DFT results

hexagonal Na2Hg2CS [P-6m2] by PW91 -> calculated bandgap 0.00 eV
paratellurite (TeO2) by DFT-PBEsol -> calculated bandgap 2.81 eV [measured: optical gap = 3.75 eV (α)]